Calculated properties

| Crystal | Space group | System | Method | Remark | Result |
|---|---|---|---|---|---|
| Mg2InBi | Pmmn | - | vdW-DF3-opt1 | doubtful | density of states within about 0.2 eV of the Fermi energy 0.432 states/eV per atom |
| HfCo4Ge6 | I-42m | (001) surface, 12.8 Å film | HSE06 hybrid DFT | - | density of states within about 0.2 eV of the Fermi energy 0.291 states/eV per atom |
| Au4 Ga2 In1 | - | (10-11)-oriented film, slab thickness of about 11 Å, surface indexed in the ordered cell | N12 | - | density of states within about 0.2 eV of the Fermi energy 0.337 states/eV per atom |
| Bi2 Nb4 Si1 (1 0 0) | I4/mcm | 10.5 Å thick film | HSE06 hybrid DFT | - | density of states within about 0.2 eV of the Fermi energy 0.567 states/eV per atom |
| L12 YPd3 (1 1 1) | - | 7.0 Å thick film | MS1 | - | density of states within about 0.2 eV of the Fermi energy 0.541 states/eV per atom |
| Pt1 Ta1 Te5 | Cmcm | nanosheet, number of layers: 2 | DFT-LDA | - | density of states within about 0.2 eV of the Fermi energy 0.265 states/eV per atom |
| Cu2 Pd1 Pt1 | Fm-3m | - | HISS+SOC | - | density of states within about 0.2 eV of the Fermi energy 0.354 states/eV per atom; average vF 3.585 10⁵ m/s |
| C1 Hf2 Zn1 (11-20) | R-3m | 4.9 Å thick film | r2SCAN meta-GGA | - | density of states within about 0.2 eV of the Fermi energy 0.902 states/eV per atom |
| Ag6 Al1 (0001) | R-3 | 9.3 Å thick film | HSE06 hybrid DFT | - | density of states within about 0.2 eV of the Fermi energy 0.260 states/eV per atom |
| Ca3 Ge1 In3 Pd2 | P-62m | - | r2SCAN meta-GGA | doubtful | density of states within about 0.2 eV of the Fermi energy 0.357 states/eV per atom |
| Ba1 Bi3 Pt1 | Pmn21 | - | vdW-DF-C09 | - | density of states within about 0.2 eV of the Fermi energy 0.469 states/eV per atom |
| Ag7Cu3 | P4/mmm | (101) surface, 8.5 Å film | DFT-LDA | - | density of states within about 0.2 eV of the Fermi energy 0.323 states/eV per atom |
| Au1 Sc1 Sn1 (10-10) | P63mc | 7.8 Å thick film | r2SCAN+D3(BJ)-ATM | - | density of states within about 0.2 eV of the Fermi energy 0.545 states/eV per atom |
| Ba2 Ca1 Sr1 | R3m | - | rev-vdW-DF2 | - | density of states within about 0.2 eV of the Fermi energy 1.303 states/eV per atom; average vF 2.452 10⁵ m/s |
| Ca1 Cu4 Zn4 | - | (101)-oriented film, roughly 11 angstroms thick, using the ordered phase's crystallographic axes, outermost copper atoms replaced by gold | r2SCAN meta-GGA | - | density of states within about 0.2 eV of the Fermi energy 0.410 states/eV per atom |
| Ag2 Cu1 In4 (0 0 1) | C2/m | 10.5 Å thick film | DFT (PBEsol) | doubtful | density of states within about 0.2 eV of the Fermi energy 0.424 states/eV per atom |
| Pd4 Te1 (1 1 0) | P-421c | 11.4 Å thick film | HSE06 hybrid DFT | - | density of states within about 0.2 eV of the Fermi energy 0.585 states/eV per atom |
| B4 Mo2 Zr1 (0 1 0) | Immm | 8.2 Å thick film | HSE06 hybrid DFT | - | density of states within about 0.2 eV of the Fermi energy 0.306 states/eV per atom |
| InBi3Te4 | I4/mmm | (100) surface, 9.6 Å film | DFT (PBEsol) | - | density of states within about 0.2 eV of the Fermi energy 0.467 states/eV per atom |
| Pt3 Ti2 Zn2 (10-11) | R-3m | 11.2 Å thick film | DFT (PBEsol) | - | density of states within about 0.2 eV of the Fermi energy 0.598 states/eV per atom |
| LaRu2Si2N | I4/mmm | (100) surface, 4.1 Å film | SCAN+rVV10 | doubtful | density of states within about 0.2 eV of the Fermi energy 0.399 states/eV per atom |
| Co2 Y1 Zr1 | P4/mmm | - | r2SCAN-L | - | density of states within about 0.2 eV of the Fermi energy 0.471 states/eV per atom; spin polarisation in the vicinity of the Fermi level 46.92 %; largest local spin magnetic moment μ_spin 1.010 μB |
| La6Ag5Al | - | (010) film, about 8 Å thick ({110} on the underlying cubic axes) | DFT-LDA | - | density of states within about 0.2 eV of the Fermi energy 1.063 states/eV per atom |
| Al4 Co2 Pt1 Ru1 | - | (11-20)-oriented film, film thickness ~8 Å, {110}-oriented with respect to the parent cubic axes, Si in place of the outermost Al | GAM | - | density of states within about 0.2 eV of the Fermi energy 0.560 states/eV per atom; spin polarisation in the vicinity of the Fermi level -9.73 %; largest local spin magnetic moment μ_spin 0.893 μB |
| KRh2P2 | I4/mmm | (100) surface, 5.8 Å film | DFT (PBEsol) | - | density of states within about 0.2 eV of the Fermi energy 0.733 states/eV per atom |
| Ba1 Ge2 Ni1 Sn1 | I4mm | - | r2SCAN meta-GGA | - | density of states within about 0.2 eV of the Fermi energy 0.386 states/eV per atom |
| Nb8 Ta1 Ti2 | - | (001)-oriented film, roughly 12 angstroms thick, using the ordered phase's crystallographic axes, outermost niobium atoms replaced by vanadium | r2SCAN meta-GGA | - | density of states within about 0.2 eV of the Fermi energy 1.247 states/eV per atom; spin polarisation in the vicinity of the Fermi level 4.33 %; largest local spin magnetic moment μ_spin 2.437 μB |
| fluorite-type PtSn2 | Fm-3m | (110) surface, 11.4 Å film | HSE06 hybrid DFT | - | density of states within about 0.2 eV of the Fermi energy 0.329 states/eV per atom |
| Mo1 Nb2 (0 0 1) | I4/mmm | 14.6 Å thick film | DFT (PBEsol) | - | density of states within about 0.2 eV of the Fermi energy 1.032 states/eV per atom |
| Al1 Au1 Ti1 (11-20) | P-6m2 | 6.5 Å thick film | DFT (PBEsol) | - | density of states within about 0.2 eV of the Fermi energy 1.120 states/eV per atom |
| Cr3 Si4 (1 1 0) | I4/mmm | 10.7 Å thick film | HSE06 hybrid DFT | - | density of states within about 0.2 eV of the Fermi energy 0.256 states/eV per atom |
| As1 Pt3 Y1 (1 0 0) | I4mm | 8.0 Å thick film | MS-B86bl | - | density of states within about 0.2 eV of the Fermi energy 0.623 states/eV per atom |